Relaxed structures from a DFT study of Si on Al's site next to a vacancy of Al in AlN (P63mc)

They can include metastable forms, forms that only their symmetry keeps from distorting, and reference structures, such as a clean host or a free molecule. Many lattices were held, and may come from another functional. Learned potentials proposed many of the starting structures, and made any amorphous part.

A supercell with the defect (34 Al, 36 N and 1 Si atoms, net moment 2 μB), relaxed in r2SCAN:
71
Lattice="-7.7678 -2.6908 -4.9789 7.7678 2.6908 -4.9789 4.6607 -8.0725 4.9789" pbc="T T T"
N -1.555 -0.89 -8.084
N 1.538 -0.908 -8.066
Al -0.015 -1.786 -7.418
N -1.565 -4.526 -5.562
N 1.537 -4.469 -5.565
N 4.652 -4.492 -5.559
N 3.293 -1.879 -5.623
N -0.266 -1.839 -5.585
N 4.684 0.91 -5.588
N -3.075 -1.731 -5.528
Al 1.553 -6.266 -4.977
Al 4.657 -6.283 -4.979
Al -3.087 -3.593 -4.98
Al -0.029 -3.565 -4.982
Al 3.087 -3.598 -4.952
Si -1.556 -0.934 -4.987
Al 4.691 -0.866 -4.955
Al 6.23 1.797 -4.985
N -1.568 -0.895 -3.189
N -4.663 -6.282 -3.086
N -1.561 -6.286 -3.071
N 1.561 -6.277 -3.069
N 4.647 -6.292 -3.078
N 7.766 -6.276 -3.082
N -3.103 -3.58 -3.092
N -0.004 -3.599 -3.082
N 3.111 -3.593 -3.065
N 6.21 -3.593 -3.071
N 4.683 -0.878 -3.058
N 7.774 -0.891 -3.08
N 1.578 -0.884 -2.905
Al 0.017 -1.799 -2.554
Al -3.118 -7.173 -2.48
Al -0.002 -7.167 -2.485
Al 3.105 -7.196 -2.502
Al 6.212 -7.201 -2.501
Al -4.675 -4.477 -2.507
Al -1.558 -4.486 -2.487
Al 1.552 -4.48 -2.487
Al 4.659 -4.5 -2.483
Al 7.76 -4.488 -2.476
Al -3.122 -1.801 -2.503
Al 3.126 -1.791 -2.501
Al 6.228 -1.795 -2.476
Al 9.319 -1.785 -2.487
Al 4.682 0.912 -2.483
N -1.547 -9.851 -0.58
N 3.087 -7.294 -0.556
N -0.011 -7.164 -0.587
N 6.232 -6.989 -0.64
N -1.538 -4.48 -0.586
N 1.564 -4.5 -0.588
N 4.643 -4.525 -0.583
N 7.778 -4.48 -0.579
N 10.871 -4.488 -0.608
N -0.006 -1.793 -0.625
N 3.127 -1.791 -0.58
Al -0.017 -8.945 0.012
Al -1.568 -6.27 0.007
Al 1.533 -6.288 0.012
Al 4.646 -6.32 0.031
Al 7.807 -6.276 0.023
Al 0.011 -3.58 -0.001
Al 3.11 -3.59 0.001
Al 6.204 -3.615 0.007
Al 1.552 -0.899 -0.032
N 1.549 -6.28 1.903
N 4.653 -6.281 1.911
N 7.789 -6.27 1.917
Al 3.102 -7.17 2.48
Al 6.226 -7.166 2.48

A supercell with the defect (34 Al, 36 N and 1 Si atoms, net moment 2 μB), relaxed in HSE06:
71
Lattice="-7.7678 -2.6908 -4.9789 7.7678 2.6908 -4.9789 4.6607 -8.0725 4.9789" pbc="T T T"
N -1.561 -0.889 -8.081
N 1.537 -0.91 -8.07
Al -0.02 -1.787 -7.426
N -1.561 -4.525 -5.558
N 1.535 -4.469 -5.562
N 4.65 -4.49 -5.556
N 3.316 -1.899 -5.644
N -0.266 -1.835 -5.592
N 4.676 0.906 -5.584
N -3.072 -1.73 -5.522
Al 1.549 -6.267 -4.973
Al 4.654 -6.283 -4.979
Al -3.084 -3.594 -4.978
Al -0.029 -3.558 -4.977
Si -1.556 -0.935 -4.982
Al 6.228 1.794 -4.981
Al 3.086 -3.616 -4.941
Al 4.702 -0.862 -4.941
N -1.566 -0.897 -3.189
N -4.662 -6.29 -3.085
N -1.562 -6.285 -3.066
N 1.557 -6.277 -3.065
N 4.64 -6.288 -3.077
N 7.769 -6.275 -3.079
N -3.1 -3.58 -3.089
N -0.004 -3.595 -3.078
N 3.11 -3.59 -3.059
N 6.209 -3.594 -3.067
N 4.68 -0.88 -3.051
N 7.773 -0.896 -3.077
N 1.581 -0.883 -2.917
Al 0.046 -1.783 -2.551
Al -3.116 -7.177 -2.477
Al -0.006 -7.169 -2.48
Al 3.1 -7.196 -2.499
Al 6.208 -7.198 -2.539
Al -4.673 -4.482 -2.544
Al -1.554 -4.483 -2.484
Al 1.549 -4.477 -2.484
Al 4.656 -4.496 -2.479
Al 7.76 -4.488 -2.474
Al -3.117 -1.801 -2.503
Al 3.099 -1.776 -2.491
Al 6.225 -1.796 -2.471
Al 9.317 -1.788 -2.485
Al 4.679 0.91 -2.476
N 6.225 -6.958 -0.663
N -1.548 -9.841 -0.563
N 3.086 -7.296 -0.552
N -0.011 -7.163 -0.583
N -1.544 -4.484 -0.581
N 1.563 -4.502 -0.584
N 4.645 -4.527 -0.579
N 7.773 -4.483 -0.575
N 10.867 -4.49 -0.605
N -0.019 -1.801 -0.614
N 3.136 -1.798 -0.563
Al 1.549 -0.902 -0.059
Al -0.016 -8.943 0.014
Al -1.569 -6.273 0.011
Al 1.531 -6.288 0.016
Al 4.629 -6.313 0.043
Al 7.816 -6.269 0.037
Al 0.008 -3.581 0.003
Al 3.111 -3.592 0.001
Al 6.202 -3.612 0.013
N 1.549 -6.282 1.908
N 4.655 -6.285 1.916
N 7.784 -6.272 1.924
Al 3.103 -7.175 2.482
Al 6.225 -7.197 2.49

A supercell with the defect (34 Al, 36 N and 1 Si atoms, net moment 2 μB), relaxed in PBEsol:
71
Lattice="-7.7678 -2.6908 -4.9789 7.7678 2.6908 -4.9789 4.6607 -8.0725 4.9789" pbc="T T T"
N -1.549 -0.891 -8.082
N 1.54 -0.909 -8.07
Al -0.008 -1.783 -7.413
N -1.564 -4.526 -5.564
N 1.538 -4.47 -5.566
N 4.653 -4.493 -5.559
N 3.274 -1.865 -5.612
N -0.249 -1.831 -5.572
N 4.688 0.911 -5.589
N -3.074 -1.731 -5.53
Al 1.555 -6.266 -4.978
Al 4.657 -6.285 -4.98
Al -3.086 -3.59 -4.983
Al -0.026 -3.568 -4.984
Al 3.087 -3.586 -4.959
Si -1.558 -0.93 -4.987
Al 4.684 -0.87 -4.963
Al 6.231 1.798 -4.985
N -1.572 -0.892 -3.189
N -4.663 -6.278 -3.086
N -1.561 -6.287 -3.072
N 1.562 -6.277 -3.069
N 4.65 -6.294 -3.078
N 7.765 -6.276 -3.084
N -3.104 -3.58 -3.094
N -0.005 -3.603 -3.083
N 3.112 -3.595 -3.066
N 6.21 -3.592 -3.072
N 4.685 -0.877 -3.06
N 7.776 -0.887 -3.08
N 1.573 -0.886 -2.899
Al 0.003 -1.804 -2.56
Al -3.12 -7.171 -2.481
Al -0.001 -7.166 -2.488
Al 3.106 -7.195 -2.501
Al 6.214 -7.203 -2.488
Al -4.675 -4.474 -2.49
Al -1.562 -4.488 -2.487
Al 1.553 -4.48 -2.489
Al 4.661 -4.503 -2.486
Al 7.76 -4.489 -2.476
Al -3.124 -1.8 -2.503
Al 3.135 -1.797 -2.511
Al 6.23 -1.794 -2.479
Al 9.32 -1.784 -2.489
Al 4.685 0.912 -2.484
N -1.547 -9.854 -0.587
N 3.085 -7.293 -0.557
N -0.011 -7.164 -0.589
N 6.234 -7.009 -0.631
N -1.535 -4.478 -0.586
N 1.565 -4.499 -0.588
N 4.643 -4.526 -0.584
N 7.78 -4.48 -0.579
N 10.872 -4.488 -0.607
N -0.003 -1.791 -0.632
N 3.126 -1.788 -0.589
Al -0.017 -8.945 0.009
Al -1.569 -6.269 0.005
Al 1.535 -6.287 0.01
Al 4.652 -6.326 0.025
Al 7.803 -6.281 0.017
Al 0.013 -3.579 -0.002
Al 3.111 -3.588 0
Al 6.204 -3.618 0.004
Al 1.553 -0.899 -0.03
N 1.548 -6.279 1.903
N 4.651 -6.28 1.909
N 7.792 -6.27 1.916
Al 3.101 -7.169 2.48
Al 6.225 -7.154 2.473

A supercell with the defect (34 Al, 36 N and 1 Si atoms, net moment 2 μB), relaxed in RPBE:
71
Lattice="-7.7678 -2.6908 -4.9789 7.7678 2.6908 -4.9789 4.6607 -8.0725 4.9789" pbc="T T T"
N -1.548 -0.892 -8.082
N 1.539 -0.909 -8.069
Al -0.007 -1.782 -7.41
N -1.564 -4.524 -5.563
N 1.537 -4.469 -5.566
N 4.651 -4.49 -5.559
N 3.254 -1.853 -5.603
N -0.231 -1.821 -5.564
N 4.688 0.911 -5.589
N -3.071 -1.732 -5.529
Al 1.554 -6.266 -4.978
Al 4.658 -6.284 -4.98
Al -3.088 -3.591 -4.983
Al -0.026 -3.564 -4.984
Al 3.084 -3.583 -4.959
Si -1.552 -0.931 -4.987
Al 4.68 -0.869 -4.963
Al 6.233 1.797 -4.986
N -1.571 -0.892 -3.187
N -4.663 -6.277 -3.084
N -1.561 -6.287 -3.072
N 1.563 -6.278 -3.068
N 4.652 -6.294 -3.076
N 7.764 -6.278 -3.082
N -3.106 -3.581 -3.092
N -0.005 -3.603 -3.083
N 3.112 -3.595 -3.066
N 6.21 -3.591 -3.072
N 4.685 -0.877 -3.061
N 7.775 -0.885 -3.079
N 1.574 -0.886 -2.926
Al 0.007 -1.803 -2.564
Al -3.12 -7.171 -2.481
Al -0.001 -7.167 -2.488
Al 3.107 -7.196 -2.501
Al 6.214 -7.206 -2.485
Al -4.678 -4.472 -2.486
Al -1.562 -4.488 -2.487
Al 1.553 -4.481 -2.488
Al 4.661 -4.502 -2.485
Al 7.759 -4.489 -2.476
Al -3.123 -1.801 -2.503
Al 3.134 -1.796 -2.514
Al 6.23 -1.793 -2.48
Al 9.32 -1.784 -2.489
Al 4.686 0.911 -2.485
N -1.546 -9.856 -0.59
N 3.087 -7.292 -0.557
N -0.011 -7.165 -0.588
N 6.236 -7.03 -0.623
N -1.538 -4.478 -0.585
N 1.565 -4.499 -0.587
N 4.643 -4.528 -0.583
N 7.778 -4.483 -0.578
N 10.872 -4.488 -0.606
N -0.001 -1.79 -0.636
N 3.125 -1.788 -0.591
Al -0.016 -8.946 0.009
Al -1.569 -6.268 0.005
Al 1.535 -6.287 0.01
Al 4.654 -6.329 0.025
Al 7.803 -6.284 0.017
Al 0.011 -3.578 -0.003
Al 3.111 -3.587 0
Al 6.204 -3.617 0.004
Al 1.553 -0.899 -0.027
N 1.548 -6.279 1.904
N 4.652 -6.28 1.909
N 7.792 -6.271 1.916
Al 3.101 -7.169 2.481
Al 6.225 -7.157 2.469
